C14H12CoN2O10 [P-1, triclinic] (under an applied pressure of 8 GPa) was studied in r2SCAN+rVV10, where its magnetic moment equals 0.00 μB/atom. Within HSE, LaBiS [P4/nmm] (remark: doubtful) is found to have a density of states within about 0.4 eV of the Fermi level of 0.118 states/eV per atom. Within r²SCAN, Ni2InBi [P4mm, tetragonal] is found to have an elastic constant C44 of -38.47 GPa. Within GGA-PBEsol, BaPbRhGe2 [I4mm] is found to have a bulk modulus of 78 GPa. AuCu3-type YPd3 was studied in GGA-PBEsol, where its elastic constant C44 equals 80.38 GPa, its Poisson's ratio (Hill average) equals 0.311, its longitudinal speed of sound in a polycrystal equals 4.777 km/s, its transverse speed of sound in a polycrystal equals 2.501 km/s and its elastic Debye temperature equals 325.9 K. In experiments on it, the Debye temperature is 312 K (polycrystal, calorimetric, low-temperature specific heat). Within HSE, AgGaSO [Pc] (P1 order with 50% unlike pairs) is found to have an onset of strong absorption (10 per μm) of 3.257 eV, a reflectance at 589 nm of 18.69 %, a refractive index at 589 nm of 2.522, a refractive index at 193 nm of 2.426 and an extinction coefficient at 193 nm of 1.210. cubic perovskite strontium ferrate(IV) [Pm-3m, cubic] (up-up-down spin configuration) was studied in HSE12s, where its largest spin moment on one atom equals 3.811 μB. As measured, SrFeO3 (cubic perovskite, Pm-3m) has an ordered moment of 2.7 μB (for Fe, 77 K, stoichiometric, helical order). ordered Ta0.5Nb0.5WCo4 [P3m1, trigonal] (-1.5% [1-100] uniaxial strain) was studied in HISS+SOC, where its density of states within about 0.4 eV of the Fermi level equals 0.621 states/eV per atom.